- α-cristobalite SiO2(101) with 4.9 single Si-OH groups per nm², reaction O-Si(OEt)3* → O-SiH(OEt)2* + MeCH=O (β-hydride elimination; following O-H* + Si(OEt)4 → O-Si(OEt)3* + EtOH; the grafted Si is bonded to one O of the surface), 1.63 nm² cell: HSE06-D3(BJ)//r²SCAN+rVV10 (remark: not checked against measurements) activation barrier 3.32 eV, reverse barrier height with respect to the products in their adsorbed state 1.37 eV
- (111) surface of germanium with every outermost atom terminated by a single hydrogen atom, etch step (*Ge)Ge(OH)3 + HF(g) → *GeH + GeF(OH)3(g) (HF breaking the last Ge-Ge back bond), 1.25 nm² cell: r²SCAN+rVV10 (remark: this method missed its lab check on barriers) Ea (from the adsorbed state) 1.93 eV, transition state energy ETS referenced to the free reactants 1.29 eV, energy barrier for the back reaction from the adsorbed product complex 1.46 eV
- vitreous La2Si2O7, reaction Si-O + HBr → Si-Br + H-O of one molecule with one Si-O bond, at one 1.66 Å bond picked for a low transition state, with the attacked Si bonded to 4 O, and the leaving O to 2 Si at an angle of 123° to the bond: PBE0-D3(BJ) on r²SCAN+rVV10 geometries (remark: barely checked against measurements; a learned potential made the glass; other bonds change too; probably about 0.2 eV too low, to judge by coupled cluster on molecules; the search is unsure in glasses with a metal; the highest of 2 saddles; the molecule is no longer intact at the start) activation energy Ea from the lowest-energy pre-reaction state at the bond 0.41 eV
- hydrogen-passivated Si(100)-2×1 surface with one hydrogen atom on each dimer atom, etch step (*O)(*Si)(*SiH)SiH + HCl(g) → (*O)(*SiH)SiHCl + *SiH (HCl breaking the Si-Si back bond; O inserted in one of its back bonds), 1.18 nm² cell: r²SCAN+rVV10 (remark: this method missed its lab check on barriers) Ea (from the adsorbed state) 1.59 eV
- adsorbate-free GaAs(111)A in its (2×2) phase, reaction CCl4(g) → CCl3* + Cl* (dissociative adsorption; CCl3 goes to the As atom and Cl to the Ga atom) at two bonded surface atoms (bare Ga and bare As), 1.66 nm² cell: HSE06-D3(BJ)//r²SCAN+rVV10 (remark: r2SCAN+rVV10 missed its lab check on barriers) Ea from the adsorbed state 0.67 eV, relative energy of the transition state (zero = separated reactants) 0.15 eV, energy barrier of the reverse step 1.01 eV, max(Ej − Ei) over all states i and later states j of the reaction path 0.67 eV
- vitreous Zn2SiO4, reaction Si-O + NH3 → Si-NH2 + H-O of one molecule with one Si-O bond, at one 1.63 Å bond picked for a low transition state, with the attacked Si bonded to 4 O, and the leaving O to 1 Si and 2 Zn at angles of 112° and 141° to the bond: rev-vdW-DF2 on r²SCAN+rVV10 geometries (remark: barely checked against measurements; a learned potential made the glass; other bonds change too; probably about 0.2 eV too low, to judge by coupled cluster on molecules; the search is unsure in glasses with a metal; includes the molecule's move from another atom, where it may react more easily; the attacked bond doesn't fully break) activation energy Ea from the lowest-energy pre-reaction state at the bond 1.37 eV
- fluorinated monoclinic ZrO2(001), with 7.5 bridging F per nm², etch step HCl(g) → Cl (on 1 Zr) + H (on 1 O) (HCl splitting its H-Cl bond, starting over Zr and O), 1.07 nm² cell: r²SCAN+rVV10 (remark: not checked against measurements; no saddle was found; the barrier from the intact adsorbed state is unknown) activation energy barrier with the start of the path taken as zero 0.00 eV
- a-Si:H with C_H = 10 at.% (simulation cell: H12Si108), reaction Si-Si + H2S → Si-SH + H-Si of one molecule with one Si-Si bond, at one 2.41 Å bond picked as typical, with the attacked Si bonded to 4 Si, and the leaving Si to 4 Si at angles of 90°, 107° and 118° to the bond: r²SCAN on r²SCAN+rVV10 geometries (remark: barely checked against measurements; a learned potential made the glass; probably about 0.2 eV too low, to judge by coupled cluster on molecules) activation energy Ea from the lowest-energy pre-reaction state at the bond 1.20 eV
- rutile SnO2(110), hydroxylated with 4.7 terminal OH/nm² and 4.7 bridging OH/nm², reaction O-In(acac)2* + H2O → O-In(OH)(acac)* + Hacac (co-reactant's ligand exchange; following O-H* + In(acac)3 → O-In(acac)2* + Hacac; the grafted In is bonded to one O and one OH of the surface), 1.29 nm² cell: RPBE//r²SCAN+rVV10 (remark: r2SCAN+rVV10 missed its lab check on barriers; a higher saddle may lie on the way; sensitive to the slab's thickness) Ea from the adsorbed state 0.74 eV, relative energy of the transition state (zero = separated reactants) 0.47 eV
- LiF (100), ligand transfer F* + SiFCl3 → Cl* + SiF2Cl2, which hands Cl to a top Li atom (originally bonded to 5 F), 1.18 nm² cell: rev-vdW-DF2//r²SCAN+rVV10 (remark: r2SCAN+rVV10 missed its lab check on barriers; a lower path may exist; the saddle may be that of another motion) Ea from the adsorbed state 0.85 eV, apparent activation barrier relative to the separated reactants 0.55 eV, energy barrier of the back reaction from the adsorbed products 0.89 eV, largest cumulative energy rise from any state to a later one on the reaction and desorption pathway 0.85 eV
- amorphous ZrSiO4, reaction Zr-O + NH3 → Zr-NH2 + H-O of one molecule with one Zr-O bond, at one 2.24 Å bond picked as typical, with the attacked Zr bonded to 6 O, and the leaving O to 1 Si and 2 Zr at angles of 106° and 129° to the bond: r²SCAN on r²SCAN+rVV10 geometries (remark: barely checked against measurements; a learned potential made the glass; other bonds change too; probably about 0.2 eV too low, to judge by coupled cluster on molecules; the search is unsure in glasses with a metal; includes the molecule's move from another atom, where it may react more easily; the attacked bond doesn't fully break) activation energy Ea from the lowest-energy pre-reaction state at the bond 3.58 eV
- uncovered Co(0001) surface, reaction SiCl4 → SiCl3* + Cl* (dissociative adsorption), 0.84 nm² cell: r²SCAN+rVV10 (remark: this method missed its lab check on barriers) Ea from the adsorbed state 0.44 eV, relative energy of the transition state (zero = separated reactants) -0.10 eV, max(Ej − Ei) over all states i and later states j of the reaction path 0.44 eV
- zb-ZnS(110), bare, etch step *SH + *SH → *S + H2S(g) (H2S forming from SH and a neighbouring SH; once the site has reacted with 2 HBr), 1.22 nm² cell: ωB97M-V//r²SCAN+rVV10 (remark: not checked against measurements; the initial surface may have a lower form) activation barrier 1.11 eV, energy barrier of the back reaction from the adsorbed products 1.04 eV
- InN (0001) surface, 2×2, In adatoms, otherwise adsorbate-free, reaction N2H4(g) → N2H3* + H* (dissociative adsorption; N2H3 goes to the In rest atom and H to the In adatom) at an adatom and the nearest rest atom (bare In and bare In), 1.30 nm² cell: r²SCAN+rVV10 (remark: this method missed its lab check on barriers; a structure isn't fully relaxed; its electronic state is in doubt; the surface has already gained unpaired spins) Ea from the adsorbed state 1.35 eV
- 1 ML H on diamond(111) (one H per topmost C atom), reaction C-H* + ZnEt2 → C-ZnEt* + C2H6 (ligand exchange on a hydrogen-ended surface), 0.88 nm² cell: rev-vdW-DF2//r²SCAN+rVV10 (remark: not checked against measurements) Ea from the adsorbed state 2.70 eV, relative energy of the transition state (zero = separated reactants) 2.28 eV, reverse barrier height with respect to the products in their adsorbed state 2.65 eV, max(Ej − Ei) over all states i and later states j of the reaction path, including the desorbed state 2.70 eV
- clean InAs(001)-β2(2×4), reaction SiH4(g) → SiH3* + H* (dissociative adsorption) at the two atoms of one dimer (bare As and bare As), the dimer is a top one, 2.96 nm² cell: r²SCAN+rVV10 (remark: this method missed its lab check on barriers) Ea from the adsorbed state 1.79 eV, relative energy of the transition state (zero = separated reactants) 1.46 eV, energy barrier of the reverse step 1.25 eV, max(Ej − Ei) over all states i and later states j of the reaction path 1.79 eV